low-density amorphous InGaZnO4 (4.75 g/cm³), O atom (of a hydroxyl; neighbours Ga at 1.81 Å (which has 4 O), Zn at 1.98 Å (4 O); H at 0.966 Å; 0.97 Å from the defect) at interstitial H (charge +1; as a hydroxyl; nearest metals Ga at 2.4 Å, Zn at 2.6 Å, Ga at 3.2 Å, In at 3.2 Å and Ga at 3.4 Å) by r2SCAN (remark: not checked against measurements; a learned potential made the glass; includes a lasting rearrangement of the glass; without the cell's charged background, about 0.2 eV higher per unit of positive charge; with the core hole its sign may differ) => initial-state contribution to the O 1s binding energy shift from the average over O atoms in the defect-free film 0.60 eV, defect-induced initial-state shift in the O 1s binding energy of the same atom 1.44 eV